Simulation summary

[HSE06 (partly with r²SCAN force constants) + T-matrix] 4H-silicon carbide in No. 186, Mg_C defect, 4H phase, quasicubic C site, charge-neutral, Mg displaced into an interstitial–vacancy-like configuration (remark: not checked against measurements; from a small supercell, whose images affect the defect strongly): lowest resonant phonon-scattering frequency (sharp or broad, from the scattering phase shifts) = 5.8 THz
[HSE06 (partly with r²SCAN force constants) + T-matrix] wurtzite BeO in P63mc, interstitial H, charge -1 (remark: not checked against measurements; the defect's scattering is probably a little low; a charged defect's resonance can depend on the cell's size): lowest resonant phonon-scattering frequency (sharp or broad, from the scattering phase shifts) = 9.6 THz
[r²SCAN + T-matrix] indium gallium zinc oxide in No. 160, vacant Zn lattice site, ordered cell, defect charge -2 (remark: not checked against measurements; the defect's scattering is probably a little low; a charged defect's resonance can depend on the cell's size; the real, disordered material conducts heat much less well; a lower structure may have been missed; this charge state may not be the stable one): lowest resonant phonon-scattering frequency (sharp or broad, from the scattering phase shifts) = 2.4 THz
[HSE06 (partly with r²SCAN force constants) + T-matrix] α-Al2O3 in R-3c, Hf on Al's site, charge +1 (remark: not checked against measurements; the defect's scattering is probably a little low; a charged defect's resonance can depend on the cell's size): lowest resonant phonon-scattering frequency (sharp or broad, from the scattering phase shifts) = 3.6 THz